When Co₄GeMn₂Sb in R3̄m ((0001) biaxial strain, ε∥ = -3%, ε⊥ = 0) is calculated with DFT-LDA, the mean nearest-neighbour (NN) spacing is 2.382 Å, the minimum first-shell distance around Ge is 2.355 Å and the distance from germanium to the furthest atom in its first coordination sphere is 2.394 Å.
We ran r2SCAN meta-GGA on Hf₃N₅V₂ in Immm (fixed Ti₃V₂N₅ cell) and found that its mean nearest-neighbour (NN) spacing is 2.075 Å and its mean Hf-site bond distance (CN = 6) is 2.104 Å.
When MnO2 in P42nm (+1% uniaxial strain along [110], other dimensions held) is calculated with r2SCAN meta-GGA, the mean nearest-neighbour (NN) spacing is 1.865 Å, the minimum first-shell distance around Mn is 1.861 Å and the distance from manganese to the furthest atom in its first coordination sphere is 1.914 Å.
When In₃Sn in Cmmm ((010) biaxial strain, ε∥ = +1.5%, ε⊥ = 0) is calculated with DFT (PBE), the mean nearest-neighbour (NN) spacing is 3.381 Å, the minimum first-shell distance around In is 3.381 Å and the distance from indium to the furthest atom in its first coordination sphere is 3.661 Å.
We ran DFT (PBE) on ZrWGa6 in C2/m (+2% biaxial strain in the (010) plane, other dimensions held) and found that its mean nearest-neighbour (NN) spacing is 2.731 Å, its minimum first-shell distance around W is 2.697 Å and its distance from tungsten to the furthest atom in its first coordination sphere is 2.988 Å.
When Ag₃CuIn₄ in Pmm2 ((001) biaxial strain, ε∥ = +1.5%, ε⊥ = 0) is calculated with r2SCAN meta-GGA, the mean nearest-neighbour (NN) spacing is 2.836 Å, the minimum first-shell distance around In is 2.778 Å and the distance from indium to the furthest atom in its first coordination sphere is 3.421 Å.
We ran DFT (PBEsol) on SrCo2Ge2 in I4/mmm (on the lattice of LaCo2Ge2) and found that its mean nearest-neighbour (NN) spacing is 2.487 Å and its mean Sr-site bond distance (CN = 16) is 3.214 Å.
When a free-standing 2D crystal of Bi₂PbTe₄ is calculated with DFT (PBE), the mean nearest-neighbour (NN) spacing is 3.160 Å, the out-of-plane distance between the outermost atoms is 11.41 Å, the lattice constant a is 4.482 Å and the mean Pb-site bond distance (CN = 6) is 3.258 Å.
We ran DFT (PBEsol) on HfGeO4 in Cmmm (+1.8% shear strain between [001] and [100]) and found that its mean nearest-neighbour (NN) spacing is 1.941 Å, its minimum first-shell distance around O is 1.897 Å and its distance from oxygen to the furthest atom in its first coordination sphere is 2.100 Å.
When FeNiO₆Sr₂ in P4/mmm (applied [001]–[100] shear of +1.12%) is calculated with DFT (PBE), the mean nearest-neighbour (NN) spacing is 2.058 Å, the minimum first-shell distance around Ni is 1.927 Å and the distance from nickel to the furthest atom in its first coordination sphere is 1.942 Å.
We ran DFT (PBE) on Al₃GaS₆ in R3 ((0001) biaxial strain, ε∥ = +1.6%, ε⊥ = 0) and found that its mean nearest-neighbour (NN) spacing is 2.425 Å, its minimum first-shell distance around S is 2.416 Å and its distance from sulfur to the furthest atom in its first coordination sphere is 2.603 Å.
When YGa2BN4 in Pm (on the lattice of ScGa2BN4) is calculated with DFT (PBE), the mean nearest-neighbour (NN) spacing is 1.783 Å and the mean Y-site bond distance (CN = 4) is 2.183 Å.
When HfVO4 in I-4m2 (-3% biaxial strain in the (001) plane, other dimensions held) is calculated with DFT (PBE), the mean nearest-neighbour (NN) spacing is 1.927 Å, the minimum first-shell distance around O is 1.909 Å and the distance from oxygen to the furthest atom in its first coordination sphere is 2.181 Å.
When AlB₃Sb₄ in P4̄3m (applied [001]–[110] shear of +6.75%) is calculated with r2SCAN meta-GGA, the mean nearest-neighbour (NN) spacing is 2.335 Å, the minimum first-shell distance around B is 2.296 Å and the distance from boron to the furthest atom in its first coordination sphere is 2.402 Å.
We ran DFT (PBE) on Ge₂Pd₅PtSi in Pm (+2% [100] uniaxial strain, lateral dimensions fixed) and found that its mean nearest-neighbour (NN) spacing is 2.508 Å, its minimum first-shell distance around Si is 2.515 Å and its distance from silicon to the furthest atom in its first coordination sphere is 2.603 Å.
When Au2PbPAs in Amm2 (on the lattice of Au2PbPSb) is calculated with DFT (PBE), the mean nearest-neighbour (NN) spacing is 2.562 Å and the mean As-site bond distance (CN = 4) is 2.510 Å.
When BiGa₂N₃ in Cm (fixed InGa₂N₃ cell) is calculated with DFT (PBEsol), the mean nearest-neighbour (NN) spacing is 1.949 Å and the mean Bi-site bond distance (CN = 4) is 2.263 Å.
When CuPt-type GaInP₂ ((101̄0) biaxial strain, ε∥ = -3.6%, ε⊥ = 0) is calculated with DFT (PBE), the mean nearest-neighbour (NN) spacing is 2.371 Å, the minimum first-shell distance around Ga is 2.315 Å and the distance from gallium to the furthest atom in its first coordination sphere is 2.417 Å.
When FeB-type NiY ((001) biaxial strain, ε∥ = +1.6%, ε⊥ = 0) is calculated with DFT (PBEsol), the mean nearest-neighbour (NN) spacing is 2.662 Å, the minimum first-shell distance around Y is 2.830 Å and the distance from yttrium to the furthest atom in its first coordination sphere is 2.948 Å.
We ran DFT (PBE) on AlGaInP₃ in P3m1 (applied [0001]–[112̄0] shear of +4.5%) and found that its mean nearest-neighbour (NN) spacing is 2.404 Å, its minimum first-shell distance around In is 2.497 Å and its distance from indium to the furthest atom in its first coordination sphere is 2.579 Å.
We ran DFT (PBE) on CuO₄SmY in I4mm (fixed LaSmCuO₄ cell) and found that its mean nearest-neighbour (NN) spacing is 2.168 Å and its mean Y-site bond distance (CN = 4) is 2.280 Å.
When SrPd2As2 in P4/nmm (on the lattice of SrAu2As2) is calculated with DFT (PBEsol), the mean nearest-neighbour (NN) spacing is 2.780 Å and the mean first-shell distance at the Pd site is 2.619 Å.
When rock-salt CHf is calculated with DFT (PBEsol) (remark: doubtful), the mean nearest-neighbour (NN) spacing is 2.303 Å.
We ran DFT (PBEsol) on Al₂GaGdO₆ in Cm (fixed InGaAl₂O₆ cell) and found that its mean nearest-neighbour (NN) spacing is 1.850 Å and its mean Gd-site bond distance (CN = 4) is 2.056 Å.
When GeO₄Sn in P4̄2₁m (applied [100]–[001] shear of +2.25%) is calculated with DFT (PBEsol), the mean nearest-neighbour (NN) spacing is 1.925 Å, the minimum first-shell distance around Ge is 1.893 Å and the distance from germanium to the furthest atom in its first coordination sphere is 1.951 Å.
We ran DFT (PBEsol) on Ga₆Mn in Cmcm (fixed MnAl₆ cell) and found that its mean nearest-neighbour (NN) spacing is 2.487 Å and its mean Ga-site bond distance (CN = 11) is 2.769 Å.
When Ag₉Pd₅ in P3m1 (fixed Ag₉In₅ cell) is calculated with DFT (PBEsol), the mean nearest-neighbour (NN) spacing is 2.764 Å and the mean first-shell distance at the Pd site is 2.798 Å.
When IrPd in P-3m1 (on the lattice of NiPd) is calculated with DFT (PBE), the mean nearest-neighbour (NN) spacing is 2.637 Å and the mean Ir-site bond distance (CN = 12) is 2.659 Å.
We ran DFT (PBE) on a free-standing 2D crystal of Nb₂S₆Ta and found that its mean nearest-neighbour (NN) spacing is 2.458 Å, its out-of-plane distance between the outermost atoms is 3.195 Å, its lattice constant a is 3.381 Å, its unit-cell edge length b is 17.61 Å and its mean S-site bond distance (CN = 3) is 2.486 Å.
When wurtzite CdSe (+1% [0001] uniaxial strain, lateral dimensions fixed) is calculated with DFT (PBE), the mean nearest-neighbour (NN) spacing is 2.692 Å, the minimum first-shell distance around Se is 2.692 Å and the distance from selenium to the furthest atom in its first coordination sphere is 2.703 Å.
We ran DFT (PBEsol) on Al₃BN₄ in P4̄3m ((001) biaxial strain, ε∥ = +3.6%, ε⊥ = 0) and found that its mean nearest-neighbour (NN) spacing is 1.779 Å, its minimum first-shell distance around B is 1.693 Å and its distance from boron to the furthest atom in its first coordination sphere is 1.693 Å.
We ran PBE+D3(BJ) on As₃B₂Sc in P6̄m2 (fixed AlB₂As₃ cell) and found that its mean nearest-neighbour (NN) spacing is 2.241 Å and its mean first-shell distance at the Sc site is 2.758 Å.